At the LAK with a full core hole on r2SCAN geometries level, an O atom (neighbours Ga at 1.93 Å (which has 6 O), Ga at 1.95 Å (5 O), In at 2.18 Å (5 O)) in amorphous InGaZnO4 quenched at 270 K/ps (defect-free, quenched sample 1, 1 eV broadening, energy scale calibrated to ZnO's measured peak) (remark: such values missed their lab check; a learned potential made the glass) shows an onset of the O K-edge absorption (where the cross-section reaches 0.25 Mb) of 531.73 eV, a centroid of the O K-edge absorption (over 528 to 548 eV) of 538.96 eV, a peak energy of the O K-edge absorption (1st of 5 peaks) of 533.6 eV, a peak energy of the O K-edge absorption (2nd of 5 peaks) of 536.7 eV, a peak energy of the O K-edge absorption (3rd of 5 peaks) of 539.9 eV and a peak energy of the O K-edge absorption (4th of 5 peaks) of 545.6 eV.